Computed values

- InGaZnO<sub>4</sub> in the amorphous phase, In atom (bonded to 5 O at 2.00 to 2.25 Å), quenched structure 7, no defects: LAK on r²SCAN geometries (remark: such values missed their lab check, which had only other elements; a learned potential made the glass; the sign means little, as η is near 1) ¹¹⁵In NQCC (C_Q) -142 MHz